According to r2SCAN, MoSi [P2$_1$3] has a formation energy of -0.3 eV/atom.
According to r2SCAN, B6AsP5 [P31m] has a formation energy of -0.4 eV/atom.